First-principles data

Cd$_\text{C}$ in 3C-silicon carbide (q = +4, no scattering by free electrons or holes) was studied in PBEsol (partly with r²SCAN force constants) + T-matrix and Boltzmann transport (remark: the same calculation in r2SCAN missed its lab check on dopants that give free carriers; the defect's scattering is probably a little low; from a small supercell, whose images affect the defect strongly), where its phononic thermal conductivity at 300 K with 1 × 10¹⁷ defects per cubic centimeter equals 456 W/mK, its lattice component of the thermal conductivity at 300 K with 1 × 10¹⁸ defects per cm³ equals 432 W/mK, its k$_{L}$ (300 K, defect conc. 1e19 cm⁻³) equals 348 W/mK, its 300 K lattice thermal conductivity at a defect density of 1E20 cm-3 equals 150 W/mK and its lattice thermal conductivity κ$_{L}$ (300 K, 1e21 defects/cm³) equals 33.8 W/mK.